Simulation summary

Calculations on orthorhombic PbSrCu2Lu2Se6 [Amm2] with r²SCAN yield a mean electronic relative permittivity of 8.509 and a long-wavelength refractive index (mean over directions) of 2.917. With LDA, we obtain for orthorhombic Sn2Mg25Te27 [Imm2] (dopant pair: middle) (remark: doubtful: it includes the strain energy of another functional's geometry) an interaction energy of the pair (negative for attraction) of -0.052 eV. Calculations on a substitutional Cu impurity at the Co site (Cu_Co) in hexagonal Co3Rh3Mo2 [P-6m2] (on 1 of 9 sublattice sites) with SevenNet-l3i5 (machine-learned potential) yield a substitution energy of 0.05 eV. With PBEsol, we obtain for a neutral vacant Zn site (Va_Zn) (site 3 of 3) in tetragonal SnZn4Au3Ba2 [P-4m2] (vs. pure elements, 30 atoms/cell) (remark: doubtful: it relaxed to a cell whose proportions differ from the given one's by over 8%) a formation energy of 0.53 eV. With LDA, we obtain for a substitutional Ga impurity at the Al site (Ga_Al) (next to 4 Co and 4 Ni) in tetragonal Al2Ni3Co [P4mm] (on 1 of 8 sublattice sites) a density of states within about 0.4 eV of the Fermi level of 1.183 states/eV per atom and a largest spin moment on one atom of 0.000 μB. With HSE06, we obtain for tetragonal Zn2AgPt2(100) [P4/mbm] (3.7 Å thick layer) (remark: doubtful: it includes the strain energy of another functional's geometry) a surface energy of 1.44 J/m². Calculations on a neutral vacant S site (Va_S) in monoclinic Ag2TeS [Pc] (vs. pure elements, 32 atoms/cell) with r²SCAN yield a formation energy of 0.70 eV. Calculations on rhombohedral CdI2 [R-3m] with HISS yield a mean electron effective mass of 0.57 electron masses. Calculations on rhombohedral Sn2ZnNi4Y(11-20) [R-3m] (4.2 Å thick layer) with GAM yield a work function of 4.07 eV. With r²SCAN, we obtain for a substitutional Bi impurity at the Te site (Bi_Te) in a sheet of Ga2S2Te (on 1 of 12 sublattice sites) a work function of 5.36 eV. Calculations on a substitutional Pb impurity at the In site (Pb_In) (site 7 of 7) in monoclinic In7P2As4Sb [Cm] (on 1 of 21 sublattice sites) with PBEsol (remark: doubtful) yield a substitution energy of 1.11 eV. Calculations on a (110) slab of CdLi2Sb (slab thickness of about 7 Å) with HSE06 yield a calculated band gap of 0.00 eV. With PBEsol+D3, we obtain for tetragonal InCd2CuS4(100) [I-42m] (14.1 Å thick layer) (remark: doubtful: it includes the strain energy of another functional's geometry) a surface energy of 1.22 J/m². With r²SCAN+SOC, we obtain for a neutral vacant Pd site (Va_Pd) (site 2 of 2) in orthorhombic Sn2Cu3Pd3 [Pmm2] (32-atom supercell) a density of states within about 0.4 eV of the Fermi level of 0.349 states/eV per atom. Calculations on the neutral Te self-interstitial (Te_i) in triclinic Ge8SSe6Te [P1] (32-atom supercell) with PBE0 (remark: doubtful) yield a calculated widest gap near the Fermi level of 0.860 eV and a calculated gap between filled and empty levels of 0.860 eV. With PBEsol, we obtain for orthorhombic Pb2Mg2Cs4As3P [Fmm2] a density of states within about 0.4 eV of the Fermi level of 0.221 states/eV per atom and an energy of mixing from Cs2MgPbP2 and Cs2MgPbAs2 in the P-4m2 structure of 0.149 meV/atom. With HSE06, we obtain for the (010) surface of Sn2Si3C4Ge [Imm2] (5.1 Å film) a calculated band gap of 0.00 eV. Calculations on a neutral S-on-Pd antisite defect (S_Pd) (6-fold site) in cubic Pd3S4 [Fd-3m] (56-atom supercell) with HSE06 yield a density of states within about 0.4 eV of the Fermi level of 0.257 states/eV per atom. Calculations on a neutral As-on-Sb antisite defect (As_Sb) (3-fold site) in a sheet of Sb3AsS6 (40-atom supercell) with PBEsol (remark: doubtful) yield an ionization potential of 5.48 eV. With PBEsol, we obtain for trigonal Al2Pd4Mg3(10-11) [P-3m1] (10.3 Å thick layer) a density of states within about 0.2 eV of the Fermi level of 0.396 states/eV per atom. With r²SCAN, we obtain for the (11-20) surface of Pb3CdTe4 [R-3m] (11.2 Å film) a calculated band gap of 0.96 eV. With HSE06, we obtain for a neutral In-on-Ag antisite defect (In_Ag) in rhombohedral AlInAg2Sc4 [R-3m] (vs. pure elements, 32 atoms/cell) (remark: doubtful: it includes the strain energy of another functional's geometry) a formation energy of -0.18 eV. With r²SCAN+D4, we obtain for a neutral Al-on-P antisite defect (Al_P) (site 2 of 2) in orthorhombic Al5P3Sb2 [Imm2] (vs. pure elements, 50 atoms/cell) (remark: doubtful: it includes the strain energy of another functional's geometry) a formation energy of 4.03 eV. With PET-OMAD-S (machine-learned potential), we obtain for a substitutional Cl impurity at the S site (Cl_S) (3-fold site) in rhombohedral TlMo6S8 [R-3] (on 1 of 16 sublattice sites) a substitution energy of -0.25 eV. With HSE06, we obtain for the (100) surface of ZrNi2Si2 [I4/mmm] (9.3 Å film) a work function of 4.57 eV. Calculations on a substitutional Fe impurity at the Al site (Fe_Al) (site 3 of 6) in trigonal Al6Cu3Ru [P3m1] (on 1 of 24 sublattice sites) with r²SCAN yield a substitution energy of 1.54 eV. With r²SCAN, we obtain for ScPd6Ge2 [P-62m] a density of states within about 0.4 eV of the Fermi level of 0.299 states/eV per atom, a shear modulus (Hill average) of 41.07 GPa, a Young's modulus (Hill average) of 112.9 GPa, an elastic constant C11 of 224.6 GPa, an elastic constant C12 of 151.4 GPa and an elastic constant C13 of 121.8 GPa. With r²SCAN, we obtain for a neutral vacant Pt site (Va_Pt) in tetragonal Ni4PtFe3 [I4/mmm] (32-atom supercell) a density of states within about 0.4 eV of the Fermi level of 0.605 states/eV per atom, a spin polarisation near the Fermi level of -53.32 %, a net spin moment of the cell of 49.02 μB and a largest spin moment on one atom of 3.208 μB. With r²SCAN, we obtain for a substitutional Cd impurity at the Tl site (Cd_Tl) (site 1 of 2) in monoclinic Tl2YAcSe4 [P2/m] (on 1 of 8 sublattice sites) a net spin moment of the cell of 1 μB and a largest spin moment on one atom of 0.432 μB. With r²SCANh, we obtain for the neutral Sn self-interstitial (Sn_i) in trigonal PtSnS4 [P-3m1] (36-atom supercell) (remark: doubtful: the step to a band edge, which was taken from another method's bands, may not hold here) a calculated gap between filled and empty levels of 0.000 eV. With rev-vdW-DF2, we obtain for Mg2Sn2GeO8 [C2/m] a calculated band gap of 2.35 eV. Calculations on tetragonal AgPd4Ca5(110) [P4/mmm] (9.9 Å thick layer) with r²SCAN yield a work function of 2.95 eV.